When La3GaSe6 [#36] is calculated with r2SCAN+rVV10, the density is 5.45 g/cm³, the energy above competing phases is 19 meV/atom and the cohesive energy is 5.11 eV/atom.